DFT results

When rhombohedral Mg2AlNbO6 in R3 is calculated with r²SCAN (remark: doubtful), the mean electron mass is 3.55 electron masses.

When tetragonal ordered Cd0.25Hg0.5Mg0.25Te in I-4 is calculated with r²SCAN, the mean electron mass is 0.07 electron masses.